Simulation summary

Within PBEsol on HSE06 geometries, an O vacancy with added N (charge +3; spin moment 2 μB; 0.1 Å into the amorphous HfO2 from the interface; nearest its centre are N at 0.0 Å, O at 1.2 Å and In at 2.3 Å) in a stack of all-amorphous HfO2-on-InGa3Zn2O8 stack (remark: atoms' shifts narrowly missed their lab check; one small model of the interface; includes a wider rearrangement of the stack; atoms move off their sites) is found to have an initial-state contribution to the defect-induced O 1s binding-energy shift ΔEB of an individual atom 2.9 Å from the defect center (algebraically higher of 2 distinct shifts at that distance) of 0.36 eV, an initial-state contribution to the defect-induced O 1s binding-energy shift of an atom 3.0 Å from the defect's center of 0.36 eV, an initial-state contribution to the defect-induced Hf 4f binding-energy shift of an atom 3.1 Å from the defect's center of 0.56 eV, an initial-state contribution to the defect-induced O 1s binding-energy shift of an atom 3.1 Å from the defect's center of -0.17 eV, a defect-induced ΔEB(O 1s) (initial state, one atom 3.2 Å from the defect center, lower of 2 distinct values there) of 0.47 eV and an initial-state contribution to the defect-induced O 1s binding-energy shift ΔEB of an individual atom 3.2 Å from the defect center (algebraically higher of 2 distinct shifts at that distance) of 0.53 eV.